{"formula": "tantalum molybdenum nitride TaMoN₂", "sg": "P6₃/mmc, no. 194", "xc": "RPBE", "average volume per atom [Å³/atom]": 10.7}
{"formula": "B2 cobalt aluminide", "case": "under 12 GPa pressure", "xc": "PBEsol", "average volume per atom [Å³/atom]": 10.6}